[DD-r²SCANH with spin-orbit coupling] Ra2BaPoO6 (space group Fm-3m, No. 225): calculated band gap = 4.5 eV